DFT results

1. Ta3Ge2 (P4/mbm), (211) surface: PBEsol E_vac − EF 4.31 eV